Simulation summary

optB88-vdW gives monoclinic Ag3In (C2/m) (remark: doubtful: it includes the strain energy of another functional's geometry) an E_f of 0.0 eV/atom.
HSEsol gives monoclinic hafnium zirconate (HfZrO4) (P2_1) a calculated largest gap near E_F of 5.207 eV and a calculated electronic gap between occupied and empty levels of 5.207 eV.
WC predicts that trigonal NaCu4S2O2 (P3m1) has a calculated electronic band gap of 0.0 eV.
PBE+D4 gives a neutral Zn-on-Mg antisite in MgZn3O4 (Pm-3m) (32-atom cell, from the pure elements) a formation enthalpy of 2.7 eV.
SevenNet-l3i5 (machine-learned potential) gives monoclinic NaLiTaNbO6 (C2) an atomic volume of 13 Å³ per atom.
PBEsol predicts that tetragonal Fe3PtPd2 (P4/mmm) has a net magnetization of 1.7 Bohr magnetons per atom.
PBE+D3(BJ) predicts that a free-standing 2D crystal of rhombohedral WSTe (R3m) (layer number N = 1) (remark: doubtful) has a VBM depth below vacuum of 4.3 eV.
PBEsol predicts that a (11-20) slab of hexagonal AlCo (P-6m2) (film 8.1 angstroms in thickness) has a mean distance to the closest neighbouring atom of 2.368 angstrom, a film thickness (nucleus to nucleus) of 6.991 angstrom and a shortest interatomic distance of 2.317 angstrom.
PBE gives monoclinic Ni3In2Bi2 (C2/m) a bulk modulus B_0 of 65 GPa.
PBE predicts that orthorhombic PtNiGeSi (Pmc2_1) has a lattice parameter along the a axis of 3.524 angstrom, a unit-cell parameter b of 5.954 angstrom, a c of 5.524 angstrom, a volumetric mass density of 10.16 g/cc, a mean distance to the closest neighbouring atom of 2.391 angstrom and a shortest interatomic distance of 2.357 angstrom.
PBEsol gives a (11-20) slab of hexagonal AlNb2 (P6_3/mmc) (film 7.0 angstroms in thickness) a surface energy of 2.2 J/m^2.
r2SCAN gives a (100) slab of cristobalite silicon(IV) oxide (P4_12_12) (film 10.1 angstroms in thickness) a VBM depth below vacuum of 7.0 eV. Measurements on SiO2 (amorphous) find an ionisation energy of 9.4 eV.